First-principles data

According to HSE06, interstitial Cl in wurtzite AlN (space group P63mc) (charge +1) has a distance from Cl to N (the nearest N) of 1.67 Å, a stretching force constant between Cl and N (the nearest N) of 22.6 eV/Å², a distance from Cl to Al (the nearest Al) of 2.14 Å, a stretching force constant between Cl and Al (the nearest Al) of 11.4 eV/Å², a distance from Cl to Al (the 2nd nearest Al) of 2.20 Å and a stretching force constant between Cl and Al (the 2nd nearest Al) of 8.2 eV/Å².